Simulation summary

rhombohedral La<sub>6</sub>SnO<sub>12</sub> (R-3), neutral La<sub>i</sub> center, 38-atom cell
functional: HSEsol
DOS near E<sub>F</sub> (about ±0.4 eV): 0.635 states/eV per atom